PBEsol predicts that the (001) surface of Ba2HfO4 (barium hafnium oxide) (I4/mmm) (20.0 Å slab) has an E_vac − E_VBM of 3.83 eV.
HSE06 predicts that a (100) surface slab of BaZnTiSe4 (barium zinc titanium selenide) (thickness ≈ 12 Å, indices referred to the ordered cell) has an E_vac − E_VBM of 6.37 eV.
r2SCAN predicts that the (10-10) surface of FrRb2Br3 (P-3m1) (17.1 Å film) has an E_vac − E_VBM of 4.96 eV.
r2SCAN predicts that a (001)-oriented SiGe surface (P4122) (6.9 Å layer with hydrogen surface passivation) has an E_vac − E_VBM of 5.52 eV.
N12-SX predicts that the (11-20) surface of Ti3Pt2NiGe3 (titanium platinum nickel germanide) (P3m1) (8.2 Å slab) has an E_vac − E_VBM of 4.16 eV.
r2SCAN predicts that the (101) surface of SrBe2N2 (strontium beryllium nitride) (I4/mcm) (8.9 Å slab) has an E_vac − E_VBM of 3.80 eV.
PBEsol gives a two-dimensional structure of VSnPtS6 (vanadium tin platinum sulfide) (Cm) (1L nanosheet) (remark: doubtful) an E_vac − E_VBM of 6.03 eV.
HSE06 predicts that the (10-10) surface of KFeMo2O8 (potassium iron molybdenum oxide) (P-3m1) (9.8 Å slab) has an E_vac − E_VBM of 6.42 eV.
HSE06 gives a (010)-oriented MnOF2 surface (P21/c) (12.3 Å slab) an E_vac − E_VBM of 7.14 eV.
PBEsol predicts that a (010)-oriented In3Ga2AsSb4 surface (Cm) (6.7 Å slab) has an E_vac − E_VBM of 4.68 eV.
HSE06 predicts that a neutral V vacancy in a sheet of VCdI4 (36-atom cell) has an E_vac − E_VBM of 6.39 eV.
LDA predicts that the (11-20) surface of KZn4P3 (potassium zinc phosphide) (R-3m) (10.0 Å slab) has an E_vac − E_VBM of 4.33 eV.
PBEsol predicts that the (100) surface of Sr5Se4Te (I4/m) (5.0 Å film) has an E_vac − E_VBM of 4.54 eV.
optPBE-vdW gives the (10-10) surface of InSnBr3 (indium tin bromide) (R-3) (4.5 Å slab) an E_vac − E_VBM of 5.92 eV.
LDA gives a sheet of CdI2-type CaI2 (P-3m1) (1 layer) an E_vac − E_VBM of 6.90 eV.
HSE03 predicts that a (100)-oriented Ag3PTe4 surface (Pmn21) (8.6 Å slab) has an E_vac − E_VBM of 4.77 eV.
r2SCAN predicts that a neutral Ga vacancy (V_Ga) (next to 1 In and 3 Te) in a sheet of In3Ga3STe5 (supercell size: 60 atoms) (remark: doubtful) has an E_vac − E_VBM of 5.33 eV.
WC predicts that a (10-10) surface slab of Cs2CaCdI6 (cesium calcium cadmium iodide) (roughly 7 Å in thickness, outermost I sites occupied by Cl) has an E_vac − E_VBM of 5.40 eV.
optB88-vdW predicts that a two-dimensional structure of Y2CBr2 (R-3m) (1L nanosheet) has an E_vac − E_VBM of 6.07 eV.
PBEsol predicts that a (010)-oriented SrSiO3 surface (Pna21) (16.9 Å slab) has an E_vac − E_VBM of 5.57 eV.
HSE06 predicts that a (100)-oriented Li2AgAsS4 surface (I-42m) (13.9 Å slab) has an E_vac − E_VBM of 6.61 eV.
HISS gives the (010) surface of In4GaPSb4 (Cm) (4.5 Å film) an E_vac − E_VBM of 5.48 eV.
rev-vdW-DF2 predicts that the (110) surface of SnGeO4 (I41md) (9.2 Å film) has an E_vac − E_VBM of 8.21 eV.
r2SCAN+D3(BJ)+SOC gives a (11-20)-oriented Hf2TiSiC4 surface (P3m1) (8.5 Å slab) an E_vac − E_VBM of 3.68 eV.